First-principles data

We ran r²SCAN+U on Na6NiO4 (Cc, monoclinic) (remark: the magnetic order is undecided) and found that its net spin moment is 0.2 μB/atom.
When MnCo2Al3 (P-3m1) is calculated with r²SCAN, the net spin moment is 0.8 μB/atom.
When Sr2CaHgB4O10 (P-1, triclinic) is calculated with r²SCAN, the net spin moment is 0.0 μB/atom.
When CdMn5Al4As4Se6 (Pm, monoclinic) is calculated with r²SCAN, the net spin moment is 0.0 μB/atom.
When Y2Th2N3 (R-3m, rhombohedral) is calculated with r²SCAN (remark: the magnetic order is undecided), the net spin moment is 0.1 μB/atom.
When CaBeAsP (P21/m, monoclinic) is calculated with r²SCAN, the net spin moment is 0.0 μB/atom.
We ran r²SCAN on BaCaSn2Te2O12 (P21, monoclinic) and found that its net spin moment is 0.0 μB/atom.
When LiSiB6 (Cmce, orthorhombic) is calculated with r²SCAN+rVV10, the net spin moment is 0.0 μB/atom.
When Ta4Nb2C5 (R-3m, rhombohedral) is calculated with r²SCAN, the net spin moment is 0.0 μB/atom.
We ran r²SCAN+rVV10 on Sc6O4Se5 (C2/m, monoclinic) and found that its net spin moment is 0.0 μB/atom.
We ran r²SCAN on SiC3 (P63mc, hexagonal) and found that its net spin moment is 0.0 μB/atom.
We ran r²SCAN on Sc2SiSe (Cmcm, orthorhombic) and found that its net spin moment is 0.0 μB/atom.
We ran r²SCAN on Ga2Al4S9 (Cmc21, orthorhombic) and found that its net spin moment is 0.0 μB/atom.
When orthorhombic perovskite lanthanum manganese oxide is calculated with HSE06, the net spin moment is 0.0 μB/atom.
We ran r²SCAN on Y2Sc2Te3Se2S2 (P-1) and found that its net spin moment is 0.0 μB/atom.
We ran r²SCAN0 on LaAlF6 (R-3m, rhombohedral) and found that its net spin moment is 0.0 μB/atom.
We ran rev-vdW-DF2 on Pd3TeSe3 (R3m) and found that its net spin moment is 0.0 μB/atom.
When Cu4Ge (I4/m, tetragonal) is calculated with r²SCAN, the net spin moment is 0.0 μB/atom.
We ran HSE06 on InGa2AlAs4 (I-42m) and found that its net spin moment is 0.0 μB/atom.
We ran r²SCAN on Sc3As2S (P63/mmc, hexagonal) and found that its net spin moment is 0.0 μB/atom.
When In2SnSe3 (P3m1, trigonal) is calculated with r²SCAN, the net spin moment is 0.0 μB/atom.
When LiLuTaN3 (C2, monoclinic) is calculated with HSE06, the net spin moment is 0.0 μB/atom.
When CsKAs (R-3m, rhombohedral) is calculated with r²SCAN+rVV10, the net spin moment is 0.0 μB/atom.
We ran r²SCAN+U on AgPdCrO4 (Pnma, orthorhombic) and found that its net spin moment is 0.0 μB/atom.